Computed values

With LAK on r²SCAN geometries, we obtain for a Ga atom (bonded to 5 O; to 4 O without the defect; 2.63 Å from the defect) at interstitial H (charge -1; as a hydroxyl; nearest metals Ga at 2.6 Å, Ga at 2.6 Å, Zn at 3.1 Å, Zn at 3.1 Å and Zn at 3.2 Å) in a-InGaZnO₄ obtained at a quenching rate of 3 K ps⁻¹ (remark: such values missed their lab check; a learned potential made the glass; metals trap two of the electrons, and in HSE06 such forms are almost never as stable as charge +1; includes a lasting rearrangement of the glass) a gallium-71 quadrupolar coupling C_Q of 23.3 MHz.
With LC-ωPBE-D3(BJ)/SMD//B3LYP-D4, we obtain for the aqueous reaction Si(NHSiH₃)(NH₂)₂-NH₂ + HF + H₃O⁺ (Si–N cleavage, silicon nitride cluster model) (associative alternative to the most favorable pathway found, 1 M etchant as a preformed complex, 3 added explicit waters) (remark: this method missed its lab check; ωB97M-V's Si-N barriers are far below those from measured etch rates) a Gibbs energy of activation at 25 °C taken as the largest increase from the reactants or any preceding minimum of 37.8 kJ mol⁻¹.